## HfO<sub>2</sub> with the antipolar Pbca structure, clamped to the polar phase's (001) plane at +3% biaxial strain, in its own lowest orientation
r²SCAN+rVV10 results
effective number of nearest neighbors of Hf: 6.8
mean bond length of hafnium atoms: 2.156 angstrom
effective number of nearest neighbors of O: 3.4
mean bond length of oxygen atoms: 2.153 angstrom